{"compound": "Tl2HgGeSe4", "space_group": "I-42m", "method": "r2SCAN", "volume [Å³ per atom]": 28.0}
{"compound": "Ca3Al2Ge2", "space_group": "Immm", "method": "PBE", "density [g/cm³]": 3.02, "energy above competing phases [meV/atom]": -3, "cohesive energy [eV/atom]": 3.39, "states at Fermi level [per eV per atom]": 0.26}
{"compound": "NpCoB4", "space_group": "P6/mmm", "method": "r2SCAN", "energy of formation [eV per atom]": -0.30}
{"compound": "RbCuO", "space_group": "Cmcm", "method": "an optimally tuned hybrid (PBE-based, with a spin-orbit correction)", "theoretical excess of the least direct gap over the band gap, by the optimally tuned hybrid [eV]": 0.05}